formula	case	method	remark	result
Ga-site vacancy close to the interface of SiO2 on the polar Al0.25Ga0.75N faces	5.8 Å into the Al0.25Ga0.75N from interface 1, the metal face, (0001), of Al0.25Ga0.75N against SiO2, at a site bonded to 4 N	HISS	one site in one model; a broken-symmetry spin state; the same calculation in HSE06 missed its lab check	effective U for charge state 0 0.49 eV
O interstitial near the interface of SiO2 on the (0001) and (000-1) faces of 4H-SiC, model 3	5.6 Å into the 4H-SiC from interface 1, the Si face, (0001), of 4H-SiC against SiO2, bonded to 1 C + 2 Si at charge +2, bonded to 4 Si at charge -2	r²SCAN	one site in one model; a charge may be bound only by the small cell; its depth differs with its charge; the same calculation in HSE06 missed its lab check	effective U for charge state 0 3.05 eV; effective U for charge state -1 -1.77 eV